Calculations on tetragonal Br2 K1 [I4/mmm] with r²SCAN+rVV10 yield a net spin moment of 0.00 μB per atom.

Calculations on (H3O)AlF4 [C2/m] with r²SCAN+rVV10 yield a computed energy band gap of 7.93 eV.

With r²SCAN+rVV10, we obtain for In(OH)2F·H2O [Pc] a ρ of 4.09 g/cm³, an energy relative to the most stable decomposition products of -5 meV atom⁻¹ and an E_coh of 3.90 eV atom⁻¹.

With r²SCAN+U, we obtain for monoclinic Mn2 Ni3 O8 Ti1 [Cm] a net spin moment of 0.14 μB per atom.